a free pair of neutral scandium and platinum atoms (lowest-lying state found, central collision (b = 0), energy in the centre-of-mass frame) was studied in scalar-relativistic ωB97M-V (remark: not checked against measurements; lacks spin-orbit coupling, which matters here), where its distance of closest approach (at 1 eV) equals 1.673 Å, its distance of closest approach (at 3 eV) equals 1.615 Å, its distance of closest approach (at 10 eV) equals 1.485 Å, its distance of closest approach (at 30 eV) equals 1.307 Å and its distance of closest approach (at 100 eV) equals 1.072 Å.
Within scalar-relativistic PBE0, an isolated pair of neutral Au and Pb atoms (lowest electronic state found, head-on collision, by centre-of-mass energy) (remark: not checked against measurements; lacks spin-orbit coupling, which matters here) is found to have a distance of closest approach (at 1 eV) of 2.055 Å, a distance of closest approach (at 3 eV) of 1.970 Å, a distance of closest approach (at 10 eV) of 1.803 Å, a distance of closest approach (at 30 eV) of 1.591 Å and a distance of closest approach (at 100 eV) of 1.322 Å.